As measured, GaP (F-43m) has a smallest direct gap of 2.89 eV. When GaP (gallium phosphide) (start: r²SCAN) is calculated with G0W0 from r²SCAN, the minimum direct band gap E$_g$ (G0W0 on r2SCAN) is 2.90 eV and the E$_g$,dir − E$_g$ (G0W0 on r2SCAN) is 0.48 eV.

Measurements on BeTe (F-43m) find a smallest direct gap of 4.1 eV (zinc blende, 300 K, optical reflection). We ran G0W0 from r²SCAN on zincblende beryllium telluride (start: r²SCAN) and found that its minimum direct band gap E$_g$ (G0W0 on r2SCAN) is 5.07 eV and its E$_g$,dir − E$_g$ (G0W0 on r2SCAN) is 1.81 eV.